PtAl (space group P213), free-standing 1.46 nm thick (100) film, 12 atomic layers, both faces Al/Pt-terminated and cut 0.92 Å above the next Al/Pt layer / DFT (r2SCAN) (remark: this method missed its lab check on elements' work functions) / WF 4.49 eV
cobalt (space group Fm-3m), free-standing [110] nanowire (d = 0.46 nm), periodic cell containing 4 atoms / r2SCAN on rescaled PBEsol geometries (remark: this method missed its lab check on elements' work functions) / WF 4.13 eV
an adlayer of NH3 on Al/Co-terminated CoAl(110), 0.91 nm² cell / rev-vdW-DF2 / φ (coverage 4.4 nm⁻²) 2.70 eV / layer-averaged Bader charge of the adsorbates at a surface density of 4.4 nm⁻² 0.00 e / φ (coverage 5.5 nm⁻²) 2.58 eV / layer-averaged Bader charge of the adsorbates at a surface density of 5.5 nm⁻² -0.04 e / φ (coverage 6.6 nm⁻²) 2.57 eV / layer-averaged Bader charge of the adsorbates at a surface density of 6.6 nm⁻² -0.07 e
W(110) slab with a N(CH3)2 adsorbate layer, surface cell area 1.14 nm² / rev-vdW-DF2 (remark: lies above a mixture of thinner and denser layers in rev-vdW-DF2) / φ (coverage 4.4 nm⁻²) 3.09 eV / layer-averaged Bader charge of the adsorbates at a surface density of 4.4 nm⁻² -0.58 e
molybdenum disilicide (space group I4/mmm), suspended (110)-oriented film, 1.13 nm in thickness,, 5 atomic layers thick, top surface covered by an ordered oxygen overlayer at 5.6 atoms nm⁻² / PBEsol on rescaled r2SCAN geometries (remark: this method missed its lab check on elements' work functions) / electron work function W, mean of the top and bottom sides 4.47 eV
nickel monosilicide (space group Pnma), suspended (010)-oriented film, 1.17 nm in thickness,, 7 atomic layers thick, top surface covered by an ordered nitrogen overlayer at 3.5 atoms nm⁻² / PBEsol on rescaled r2SCAN geometries (remark: this method missed its lab check on elements' work functions) / electron work function W, mean of the top and bottom sides 4.76 eV
Cl-adsorbed Ru(0001) (θ = 15.9 Cl/nm², initially adsorbate-free surface), 0.76 nm² surface cell / r2SCAN+rVV10 (remark: a rebuilt layer, which a real surface needn't reach; this method missed its lab check on level shifts) / work function (WF) 6.67 eV / change in surface work function compared with the surface before modification 1.60 eV
pseudomorphic Cu on fcc Co(100), 2 monolayers / r2SCAN+rVV10 / workfunction 4.63 eV / minimum interatomic distance between the first monolayer and substrate Co 2.55 Å / atoms-in-molecules (AIM) charge per atom of the first layer -0.03 e / absolute Hirshfeld spin moment per atom of the top layer 0.00 Bohr magnetons / d-band centre of the outermost atomic layer, referenced to the Fermi energy -2.55 eV
initially bare Al(111), after adsorbing 29.0 H per nm², 0.83 nm² cell / r2SCAN+rVV10 (remark: a rebuilt layer, which a real surface needn't reach; this method missed its lab check on level shifts) / work function (WF) 4.00 eV / change in surface work function compared with the surface before modification -0.19 eV
molybdenum (space group Im-3m), free-standing [111] nanowire (d = 1.64 nm), periodic cell containing 37 atoms / DFT (r2SCAN) (remark: this method missed its lab check on elements' work functions) / WF 4.39 eV
titanium disilicide (space group Fddd), suspended (001)-oriented film, 1.7 nm in thickness,, a < b < c, 8 atomic layers thick, ordered H adlayer on the top surface at 5.1 atoms/nm² / PBEsol on rescaled r2SCAN geometries (remark: this method missed its lab check on elements' work functions) / electron work function W, mean of the top and bottom sides 3.82 eV
iridium (space group Fm-3m), free-standing [100] nanowire (d = 1.68 nm), periodic cell containing 60 atoms / RPBE on rescaled r2SCAN geometries (remark: this method missed its lab check on elements' work functions) / WF 5.06 eV
an adlayer of atomic Al on Al-terminated RuAl(100), 1.07 nm² cell / rev-vdW-DF2 (remark: at best metastable in rev-vdW-DF2) / φ (coverage 14.9 nm⁻²) 4.30 eV / layer-averaged Bader charge of the adsorbates at a surface density of 14.9 nm⁻² -0.01 e / φ (coverage 16.7 nm⁻²) 4.49 eV / layer-averaged Bader charge of the adsorbates at a surface density of 16.7 nm⁻² 0.06 e
nickel monoaluminide (space group Pm-3m), suspended (110)-oriented film, 1.21 nm in thickness,, 6 atomic layers thick, top surface covered by an ordered nitrogen overlayer at 8.6 atoms nm⁻² / RPBE on rescaled r2SCAN geometries (remark: this method missed its lab check on elements' work functions) / electron work function W, mean of the top and bottom sides 5.14 eV
O-adsorbed Rh(100) (θ = 3.5 O/nm², initially adsorbate-free surface), 1.15 nm² surface cell / rev-vdW-DF2//r2SCAN+rVV10 (remark: r2SCAN+rVV10 missed its lab check on level shifts) / work function (WF) 5.66 eV / change in surface work function compared with the surface before modification 0.28 eV
pseudomorphic Ag on Pd(111), 3 monolayers / r2SCAN+rVV10 (remark: the program warned about an electronic state; the slab's magnetism may be an artefact) / workfunction 4.69 eV / minimum interatomic distance between the first monolayer and substrate Pd 2.82 Å / atoms-in-molecules (AIM) charge per atom of the first layer 0.06 e / absolute Hirshfeld spin moment per atom of the top layer 0.00 Bohr magnetons / d-band centre of the outermost atomic layer, referenced to the Fermi energy -4.50 eV
nickel disilicide (space group Fm-3m), suspended (110)-oriented film, 1.14 nm in thickness,, 6 monolayers / RPBE on rescaled r2SCAN geometries (remark: this method missed its lab check on elements' work functions) / WF 4.49 eV
H-adsorbed Cu(100) (θ = 11.8 H/nm², initially adsorbate-free surface), 1.01 nm² surface cell / r2SCAN+rVV10 (remark: this method missed its lab check on level shifts) / work function (WF) 4.79 eV / change in surface work function compared with the surface before modification 0.19 eV
tantalum arsenide (space group I41md), free-standing [110] nanowire (d = 0.8 nm), 14 atoms per unit cell, composition Ta7As7 / DFT (r2SCAN) (remark: this method missed its lab check on elements' work functions; partly reconstructed from the ideal cut; counted from a Fermi level inside its gap) / WF 4.54 eV
pseudomorphic Ti film on Au(110), θ = 3 ML / r2SCAN+rVV10 / workfunction 3.42 eV / minimum interatomic distance between the first monolayer and substrate Au 2.77 Å / atoms-in-molecules (AIM) charge per atom of the first layer 0.94 e / absolute Hirshfeld spin moment per atom of the top layer 0.16 Bohr magnetons / d-band centre of the outermost atomic layer, referenced to the Fermi energy 1.09 eV
initially bare CoSi2(111), ending in a Si-Co-Si trilayer, after adsorbing 3.6 F per nm², 1.10 nm² surface cell / RPBE//r2SCAN+rVV10 / work function (WF) 5.62 eV / change in surface work function compared with the surface before modification 0.57 eV
pseudomorphically strained Al thin film on an adsorbate-free W-terminated WC(0001) substrate, θ = 3 ML / r2SCAN+rVV10 / workfunction 4.20 eV / minimum interatomic distance between the first monolayer and substrate W 2.78 Å / atoms-in-molecules (AIM) charge per atom of the first layer 0.61 e / absolute Hirshfeld spin moment per atom of the top layer 0.00 Bohr magnetons
copper dialuminide (space group I4/mcm), free-standing [001] nanowire (d = 0.65 nm), 11 atoms per unit cell, composition Al7Cu4 / DFT (r2SCAN) (remark: this method missed its lab check on elements' work functions; partly reconstructed from the ideal cut) / WF 4.05 eV
tungsten disilicide (space group I4/mmm), suspended (110)-oriented film, 1.82 nm in thickness,, 8 monolayers / PBEsol on rescaled r2SCAN geometries (remark: this method missed its lab check on elements' work functions) / WF 4.36 eV
IrAl (space group Pm-3m), free-standing [111] nanowire (d = 0.96 nm), 28 atoms per unit cell, composition Al14Ir14 / DFT (r2SCAN) (remark: this method missed its lab check on elements' work functions; magnetic here, unlike the bulk, perhaps spuriously) / WF 4.89 eV
tantalum phosphide (space group I41md), suspended (112)-oriented film, 1.09 nm in thickness,, 10-atomic-layer slab, asymmetrically terminated, topmost layer Ta / RPBE on rescaled r2SCAN geometries (remark: this method missed its lab check on elements' work functions) / electron work function W, mean of the top and bottom sides 3.98 eV
pseudomorphic Cu film on Rh(100), θ = 2 ML / r2SCAN+rVV10 / workfunction 4.55 eV / minimum interatomic distance between the first monolayer and substrate Rh 2.62 Å / atoms-in-molecules (AIM) charge per atom of the first layer 0.09 e / absolute Hirshfeld spin moment per atom of the top layer 0.00 Bohr magnetons / d-band centre of the outermost atomic layer, referenced to the Fermi energy -2.25 eV
SiH3 adlayer on the Sc/Si-terminated ScSi(010) surface (c < a < b), surface cell area 1.16 nm² / rev-vdW-DF2 (remark: at best metastable in rev-vdW-DF2) / φ (coverage 8.6 nm⁻²) 4.65 eV / layer-averaged Bader charge of the adsorbates at a surface density of 8.6 nm⁻² -0.42 e
pseudomorphic Mo film on Al(110), θ = 3 ML / r2SCAN+rVV10 / workfunction 4.13 eV / minimum interatomic distance between the first monolayer and substrate Al 2.73 Å / absolute Hirshfeld spin moment per atom of the top layer 0.00 Bohr magnetons / d-band centre of the outermost atomic layer, referenced to the Fermi energy -0.07 eV
pseudomorphic Ru film on Ni(100), θ = 3 ML / r2SCAN+rVV10 / workfunction 5.15 eV / minimum interatomic distance between the first monolayer and substrate Ni 2.58 Å / atoms-in-molecules (AIM) charge per atom of the first layer 0.00 e / absolute Hirshfeld spin moment per atom of the top layer 0.22 Bohr magnetons / d-band centre of the outermost atomic layer, referenced to the Fermi energy -1.84 eV
Cl-adsorbed RuSi(110) (CsCl-type, mixed Ru/Si termination), surface cell area 0.97 nm² / rev-vdW-DF2 / φ (coverage 5.1 nm⁻²) 5.46 eV / layer-averaged Bader charge of the adsorbates at a surface density of 5.1 nm⁻² -0.54 e / φ (coverage 6.2 nm⁻²) 5.64 eV / layer-averaged Bader charge of the adsorbates at a surface density of 6.2 nm⁻² -0.55 e / φ (coverage 7.2 nm⁻²) 5.92 eV / layer-averaged Bader charge of the adsorbates at a surface density of 7.2 nm⁻² -0.56 e
elemental silver (space group Fm-3m), free-standing [110] nanowire (d = 1.32 nm), periodic cell containing 23 atoms / RPBE on rescaled r2SCAN geometries (remark: this method missed its lab check on elements' work functions) / WF 4.11 eV